Calculated properties

* Tl2O, sheet, -1.5% biaxial strain in its plane: r2SCAN electron affinity 3.86 eV